the reaction Ru(cymene)* + O* → Ru(cyclo[C(CH(CH3)2)CHCHC(CH2)CHCH])* + OH* on Ru(0001), cymene: p-cymene
functional: harmonic transition-state theory on optB88-vdW//rev-vdW-DF2
remark: the same calculation in rev-vdW-DF2 missed its lab check on barriers; no saddle, and the path may rise further
log10 of the forward rate constant in s⁻¹ (200 °C, per site at unit coverages): -2.1
log10 of the forward rate constant in s⁻¹ (300 °C, per site at unit coverages): 0.4
log10 of the forward rate constant in s⁻¹ (400 °C, per site at unit coverages): 2.2
log10 of the backward rate constant in s⁻¹ (300 °C, per site at unit coverages): 4.2

the reaction MoBr2* + H* → MoBr* + HBr* on Mo(321)
functional: harmonic transition-state theory on optB88-vdW//rev-vdW-DF2
remark: the same calculation in rev-vdW-DF2 missed its lab check on barriers; the path may rise further; only an estimate, as no saddle converged
log10 of the forward rate constant in s⁻¹ (200 °C, per site at unit coverages): -18.2
log10 of the forward rate constant in s⁻¹ (300 °C, per site at unit coverages): -12.3
log10 of the forward rate constant in s⁻¹ (400 °C, per site at unit coverages): -8.1
log10 of the backward rate constant in s⁻¹ (300 °C, per site at unit coverages): 8.9